hcp Re (P63/mmc): theory against experiment

Cohesive energy: calculated: r2SCAN 7.54 eV/atom; PBE 7.84 eV/atom; r²SCAN+rVV10 8 eV/atom | lab: 8.1 eV per atom; 189 kcal/mol, or 8.2 eV per atom (298 K); 186.1 kcal/mol, or 8.07 eV per atom (heat of atomization); 769.9 kJ/mol, or 7.979 eV per atom (atomisation enthalpy)
Lattice constant c: calculated: revPBE+D3 4.443 Å; PBEsol 4.443 Å; vdW-DF2 4.574 Å; r2SCAN 4.466 Å; PBE 4.481 Å; LDA 4.417 Å; r²SCAN+D4 4.455 Å; HSE06+D3 4.404 Å; BLYP 4.531 Å; optB86b-vdW 4.461 Å; PBE0 4.445 Å; HSE06 4.444 Å; B3LYP 4.488 Å; rVV10 4.526 Å | lab: 4.458 Å (hcp, 293 K); 4.45 Å; 4.46 Å (hexagonal); 4.458 Å (hcp, X-ray diffraction)
C33: calculated: HSE06 759 GPa; PBE 668 GPa; optB86b-vdW 690 GPa; BLYP 580 GPa; HSE06+D3 817 GPa; revTPSS 741 GPa; rVV10 651 GPa; BEEF-vdW 661 GPa; PBEsol 713 GPa; LDA 734 GPa; revPBE+D3 728 GPa; r2SCAN 710 GPa; PBE0 781 GPa; r²SCAN+rVV10 728 GPa | lab: 683.5 GPa (hexagonal, single crystal, 298 K); 682.7 GPa (single crystal, 298 K, adiabatic); 717 GPa (hexagonal, single crystal, 293 K, ultrasonic)